Calculated properties

crystal; symmetry; functional; remark; top optical phonon [cm⁻¹]
cubic LiAg7; Fm-3m, #225; GFN1-xTB (tight binding); without LO-TO splitting; 210
CuPt-ordered In2PAs; R3m, #160; SevenNet-l3i5 (machine-learned potential); without LO-TO splitting; 314